DFT results

At the r2SCAN meta-GGA level, tetragonal GaIn₂Ti₅ (space group I4/mmm) shows a formation energy of -0.3 eV per atom.
At the r2SCAN+rVV10 level, triclinic C₁₁H₁₅N₃O₄S (space group P-1) shows a formation energy of -0.2 eV per atom.
According to r2SCAN meta-GGA, rhombohedral PaK₂Te₃O₁₂ (space group R-3m) has a formation energy of -1.8 eV per atom.
At the r2SCAN meta-GGA level, orthorhombic SnIn₂Ba₆ (space group Immm) shows a formation energy of -0.5 eV per atom.
At the r2SCAN meta-GGA level, tetragonal MnSr₂O₃S (space group P4/nmm) shows a formation energy of -2.5 eV per atom.
At the r2SCAN+rVV10 level, tetragonal Mg₂KCs₂Br₇ (space group I4/mmm) shows a formation energy of -1.9 eV per atom.
At the r2SCAN meta-GGA level, orthorhombic AgCa₂Ba (space group Immm) shows a formation energy of -0.1 eV per atom.
At the r2SCAN meta-GGA level, orthorhombic Al₅Cu₅Ba₂ (space group Amm2) shows a formation energy of -0.3 eV per atom.
At the r2SCAN+U level, rhombohedral PaMnO₃ (space group R-3c) shows a formation energy of -3.0 eV per atom.
At the r2SCAN meta-GGA level, tetragonal ZnCoGd₂As₂O₂ (space group P-4m2) shows a formation energy of -1.9 eV per atom.
At the r2SCAN+rVV10 level, Rb3Pm2SmS6 (space group C2/m) shows a formation energy of -2.1 eV per atom.
At the r2SCAN meta-GGA level, tetragonal Rh₄NdB₄ (space group P4₂/nmc) shows a formation energy of -0.6 eV per atom.
At the r2SCAN meta-GGA level, Pd4Ag3Au2 (space group C2/m) shows a formation energy of -0.1 eV per atom.
According to r2SCAN meta-GGA, tetragonal In₂AgY (space group I4/mmm) has a formation energy of -0.5 eV per atom.
According to r2SCAN+rVV10, DyHBr2 (space group R3m) has a formation energy of -1.8 eV per atom.
According to r2SCAN meta-GGA, BaMg6Sn4 (space group P-6m2) has a formation energy of -0.3 eV per atom.
At the r2SCAN meta-GGA level, orthorhombic AlGaSr₃ (space group Pmmn) shows a formation energy of -0.2 eV per atom.
According to r2SCAN+U, rhombohedral UZn₂CsCl₈ (space group R-3) has a formation energy of -1.8 eV per atom.
According to r2SCAN meta-GGA, tetragonal InAu₇Ba₂ (space group P-4m2) has a formation energy of -0.6 eV per atom.
According to r2SCAN meta-GGA, monoclinic NpSr₂Tl₂O₆ (space group C2/m) has a formation energy of -2.5 eV per atom.
According to r2SCAN meta-GGA, monoclinic Sc₄GeAsSe₂ (space group P2/m) has a formation energy of -1.6 eV per atom.
At the r2SCAN+U+rVV10 level, rhombohedral VPb₃Br₈ (space group R-3m) shows a formation energy of -1.0 eV per atom.
At the r2SCAN meta-GGA level, Na4WO2N2 (space group P-1) shows a formation energy of -1.3 eV per atom.
According to r2SCAN+U, orthorhombic FeCaO₃ (space group Imma) has a formation energy of -2.2 eV per atom.